Formula & Case & Theory & Remark & Result \\
\hline
amorphous InGaZnO4 & O atom (bonded to 3 In and 1 Ga; 2.85 Å from the defect) at interstitial H (charge -1; as a hydroxyl; nearest metals Ga at 2.6 Å, Zn at 2.6 Å, Zn at 2.8 Å, In at 2.9 Å and In at 3.1 Å) & HSE06 on r²SCAN geometries & such values missed their lab check; a learned potential made the glass; metals trap two of the electrons, and in HSE06 such forms are almost never as stable as charge +1 & C_Q(¹⁷O) 2.76 MHz \\
third transition state in the aqueous cleavage of the Si-O bond of Si(OSiH3)F2-OSiH3 (a cluster model of SiO2) by HO2⁻ (keeping its O-O bond) & 3 further explicit waters, etchant at 1 mol/L, associative path; at this point: 3 H transfers & ωB97M-V/SMD//B3LYP-D4 & - & WBI of the Si–O bond to the leaving group 0.48; partial charge on the central Si from IAO population analysis 1.86 e; leaving O atom charge (IAO) -0.98 e \\